At the HSE level, the Pb3Se2Te(0 1 0) surface (No. 11) (thickness t = 8.8 Å) shows a calculated band gap of 1.45 eV. At the GGA-PBEsol level, Y2BiSb (P4/mmm) (remark: doubtful: it includes the strain energy of another functional's geometry) shows an energy of mixing from YBi and YSb in the Fm-3m structure of 4.676 meV/atom. At the HSEsol level, the ordered Hf0.5Ti0.5O2(0 0 1) surface (No. 13) (thickness t = 5.0 Å) shows an ionization energy of 7.12 eV. According to r²SCAN, a neutral antimony-on-aluminum antisite defect (Sb_Al) (next to 1 As and 3 Sb) in Al3AsSb2 (No. 8) (30-atom supercell, elemental reference states) (remark: doubtful: it includes the strain energy of another functional's geometry) has a formation energy of 2.29 eV. At the PBE+D3(BJ) level, a molybdenum atom occupying an antimony lattice site (Mo_Sb) (site 3 of 3) in BiSbTe2 (No. 156) (substituted fraction x = 1/9) shows a lattice constant a of 4.330 Å, a lattice constant c of 23.39 Å, a mean distance from the doped site to its 3 nearest neighbours of 2.784 Å and a change in volume per atom of -2.002 %. According to GGA-PBEsol, Cs2PtC2 (P-3m1) has a calculated smallest direct gap of 1.272 eV. According to PBE+D3(BJ), Mo2S3Te (P21/m) has a mean spacing of the layers of 6.379 Å. At the PBE0@PBE level, a two-dimensional (2D) nanosheet of BN (boron nitride) (No. 187) (layer number N = 1) shows an electron affinity of 0.68 eV. When BN (cubic, F-43m) is measured, the electron affinity is -0.3 eV. According to r²SCAN, scandium gallium oxide (ScGaO3) (No. 161) has an elastic constant C44 of 79.39 GPa, a Poisson's ratio (Hill average) of 0.312, a longitudinal speed of sound in a polycrystal of 7.743 km/s, a transverse speed of sound in a polycrystal of 4.050 km/s and an elastic Debye temperature of 614.0 K. At the r²SCAN level, a neutral vacancy (Vac_Ge) (site 1 of 2) in 4H-germanium (No. 194) (32-atom supercell, elemental reference states) (remark: doubtful: it includes the strain energy of another functional's geometry) shows a formation energy of 2.85 eV. According to LDA, the ordered In0.75Ga0.25Te(1 0 0) surface (No. 121) (thickness t = 12.4 Å) has an electron affinity of 4.79 eV. According to GGA-PBEsol, the (0 0 1) surface plane of platinum palladium telluride (PtPdTe4) (No. 14) (thickness t = 6.6 Å) has an ionization energy of 4.85 eV. According to MACE-MPA-0 (machine-learned potential), InGaAlSb2As (No. 5) has a longitudinal speed of sound in a polycrystal of 4.028 km/s, a transverse speed of sound in a polycrystal of 2.179 km/s and an elastic Debye temperature of 234.0 K. At the GGA-PBE level, NaCl-type gallium phosphide (remark: doubtful) shows a density of states within about 0.4 eV of the Fermi level of 0.488 states/eV per atom. According to vdW-DF-cx, the (1 1 0) surface plane of V2MnCo intermetallic (No. 123) (thickness t = 4.0 Å) has a work function of 4.32 eV. At the GGA-PBE level, a tantalum atom occupying a hafnium lattice site (Ta_Hf) in zircon-type hafnium silicate (substituted fraction x = 1/6) shows a net spin moment of the cell of 1 μB and a largest spin moment on one atom of 0.741 μB. At the GGA-PBEsol level, In3GaAs4 (Amm2) shows an elastic Debye temperature of 252.5 K. According to r²SCAN, the Al5P2As2Sb(0 1 0) surface (No. 44) (thickness t = 6.0 Å) has a mean distance to the nearest neighbour of 2.417 Å, a distance between the film's outermost nuclei of 4.878 Å and a shortest distance between two atoms of 2.348 Å. At the GGA-PBEsol level, the (11-20) surface plane of MnFePtNi intermetallic (No. 160) (thickness t = 6.7 Å) (remark: not the ground state) shows a surface energy of 2.28 J/m². At the GGA-PBEsol level, magnesium zinc cadmium oxide (Mg4ZnCdO6) (No. 6) shows a bulk modulus of 157 GPa. According to MACE-MPA-0 (machine-learned potential), Sb substituting for Cd in defect chalcopyrite CdIn2Te4 (I-4) (1 in 5) has a substitution energy of 1.78 eV. At the PBE0@PBE level, the (0 1 0) surface plane of beryllium zinc oxide (Be3ZnO4) (No. 38) (thickness t = 6.8 Å) shows a calculated band gap of 2.85 eV. At the RPBE level, ordered Sc0.5Al0.5N (No. 123) shows an elastic Debye temperature of 946.9 K. According to GGA-PBE, SrCoNiAs2 (I-4m2) has a magnetic moment of 0.24 μB per atom.